First-principles data

WRu3O8 (Immm) was studied in PBEsol+SOC, where its density of electronic states g(E) within roughly 0.4 eV on either side of the Fermi level equals 0.495 states/eV per atom.

AlB4N5 (I-4) (+1.5% biaxial strain in the (001) plane) was studied in HSE06+BSE, where its refractive index at λ = 589 nm from the Bethe–Salpeter equation equals 2.143.

CsO4Br (F-43m) was studied in SevenNet-l3i5 (machine-learned potential), where its polycrystalline longitudinal sound velocity equals 2.007 km/s, its polycrystalline shear wave velocity equals 0.962 km/s and its Debye temperature Θ_D from the average sound velocity equals 110.7 K.

Within SCAN+rVV10, Zn2AuTi (F-43m) is found to have a formation enthalpy of -0.38 eV/atom.

AuNi (P4/nmm) (at 6 GPa) was studied in r2SCAN, where its volume equals 13.6 Å³ per atom.

WYMgSrO6 (Cm) (on the lattice of CaMgYWO6) was studied in vdW-DF-C09, where its density of electronic states g(E) within roughly 0.2 eV on either side of the Fermi level equals 0.524 states/eV per atom.

Au2Nb3Ta (Amm2) (on the lattice of TaMo3Au2) was studied in r2SCAN, where its mean nearest-neighbour distance equals 2.733 Å and its Nb-site bond length averaged over the 14 nearest neighbours equals 2.960 Å.

Na2GeCl4 (Cmmm) was studied in HISS, where its volume equals 25.8 Å³ per atom.

lithium astatide (F-43m) was studied in PBEsol (remark: without LO-TO splitting), where its top zone-centre optical mode equals 259 1/cm.

Al3GaAs3Sb (P3m1) (-2.4% biaxial strain in the (0001) plane) was studied in LDA (remark: doubtful: the gap is so narrow that the bands may be crossed or inverted), where its theoretical band gap equals 0.12 eV.

GaBAsSb (Cc) was studied in HISS, where its volume equals 19.8 Å³ per atom.

LaTiCu2Ga (I-4m2) (on the lattice of LaTiIr2Ga) was studied in r2SCAN, where its mean nearest-neighbour distance equals 2.697 Å and its Cu-site bond length averaged over the 5 nearest neighbours equals 2.592 Å.